With r²SCAN+rVV10, we obtain for amorphous As36Ge5Se59 (remark: a learned potential made the glass; its conductivities tend to be high) a κ_min (Cahill-Pohl, 300 K) of 0.26 W/(m·K), a Cahill–Pohl κ_min in the high-temperature limit of 0.26 W/(m·K), a longitudinal wave velocity of 2.17 km/s and a vT of 1.16 km/s.